DFT results

amorphous SiO2 with 4.1 OH per nm², surface O atom (bonded to Si; accepting 2 H bonds from O; 0.6 Å below the adsorbate-free surface's top heavy atom) beside reacted 1,3-dimethylimidazol-2-ylidene (turned into C5H9N2 (with H from the slab, with no bond to the surface)), coverage 0.69 per nm²; HSE06 ΔSCF on r2SCAN+rVV10 geometries (remark: its lab check passed, but had no case like this; one small patch, and a learned potential made the glass; the surface is metastable, as it has a lower form; other products may be lower); O 1s core-electron binding energy (CEBE) from the adsorbate-free substrate's vacuum level on a scale anchored to one measured line 535.44 eV; binding energy offset of the oxygen 1s photoemission peak from the substrate's own peak -2.73 eV